First-principles data

Calculations on tetragonal Ir<sub>4</sub>Co<sub>5</sub> (I4/mmm, tetragonal) with AM05 yield a net magnetic moment of 0.65 μB/atom.